Calculations on P at the grain boundary of a Σ13 (510)[001] symmetric tilt bicrystal of bcc Mo (boundary loaded with 1.32 solute atoms per nm²) with DFT (PBEsol) (remark: the same calculation in r2SCAN missed its lab check) yield a strongest-binding-site segregation energy, relative to the most stable site in bulk Mo (negative if bound) of -2.25 eV.